[r²SCAN] Cs3RbS2 (P-4m2), neutral v_Cs (site 3 of 3), 24-atom cell: computed widest gap near the Fermi level = 2.297 eV, computed gap between filled and empty levels = 0.000 eV